* rock salt magnesium monoxide, silver substituting for magnesium, charge 0, spin 1/2, about D4h symmetry, nucleus: Mg with 6 O at 1.99 to 2.12 Å, 4.25 Å from the atom with the most spin, mean of 4 alike: PBEsol on HSE06 geometries (remark: the isotropic part lacks core polarization) isotropic hyperfine constant a(²⁵Mg) -1.03 MHz, axial component b of the ²⁵Mg hyperfine tensor (A∥ = A_iso + 2b) -0.20 MHz